Computed values

Within r²SCAN, NbZrN₂ in P6̄m2, no. 187 is found to have a DOS near E_F (about ±0.2 eV) of 0.382 states/eV per atom and a ⟨v_F⟩ of 4.225 10⁵ m/s. WTi3Si4 in Pmm2 (at 2 GPa) was studied in LDA, where its DOS near E_F (about ±0.2 eV) equals 0.515 states/eV per atom. ZrAl2Pb in Pmm2 was studied in GGA-PBE, where its DOS near E_F (about ±0.2 eV) equals 0.459 states/eV per atom. Within GGA-PBE, Sn₂Cu₂AuNi₃ in Pm, no. 6 is found to have a DOS near E_F (about ±0.2 eV) of 0.520 states/eV per atom. Pb₃Si₂C in I4̄m2, no. 119 was studied in PW91, where its DOS near E_F (about ±0.2 eV) equals 0.245 states/eV per atom. InN in P6̄m2, no. 187 was studied in r²SCAN, where its DOS near E_F (about ±0.2 eV) equals 0.080 states/eV per atom. NbMoCo6 in P-6m2 (at 2.5 GPa) was studied in PW91, where its DOS near E_F (about ±0.2 eV) equals 0.953 states/eV per atom. MoSnSe₂Te₂ in P6̄m2, no. 187 was studied in PBE+rVV10L, where its DOS near E_F (about ±0.2 eV) equals 0.311 states/eV per atom. Ti2CN in P4/mmm (+1.6% uniaxial strain along [100]) was studied in GGA-PBE, where its DOS near E_F (about ±0.2 eV) equals 0.325 states/eV per atom, its ⟨v_F⟩ equals 5.884 10⁵ m/s, its ΔE vs. the undeformed cell equals 3.639 meV per atom and its applied uniaxial stress (σ > 0 for tension) equals 7.277 GPa. Within rSCAN, In₂WB₂ in Imm2, no. 44 (shear strain of +3.38% between the [100] and [010] directions) is found to have a DOS near E_F (about ±0.2 eV) of 0.316 states/eV per atom. Zr₃HfC₄ in Pm3̄m, no. 221 was studied in WC, where its DOS near E_F (about ±0.2 eV) equals 0.135 states/eV per atom. Within LDA, Nb₃Hf₃C₄ in P3m1, no. 156 is found to have a DOS near E_F (about ±0.2 eV) of 0.630 states/eV per atom. Pt₂GeSi in P2₁/m, no. 11 was studied in LDA (VWN), where its DOS near E_F (about ±0.2 eV) equals 0.263 states/eV per atom. Within GGA-PBE, GaInNAs in P3m1, no. 156 (uniaxial strain ε = +1% along [0001]) is found to have a DOS near E_F (about ±0.2 eV) of 0.113 states/eV per atom. Within SCAN, NiMnPtCo in P4mm, no. 99 is found to have a DOS near E_F (about ±0.2 eV) of 0.640 states/eV per atom, a ⟨v_F⟩ of 3.762 10⁵ m/s, a spin polarization P close to the Fermi level of -59.49 % and a highest spin moment of any atom of 3.511 μB. Within LDA, NiCoSi₂ in P2₁, no. 4 (uniaxial strain ε = +1% along [001]) is found to have a DOS near E_F (about ±0.2 eV) of 0.415 states/eV per atom.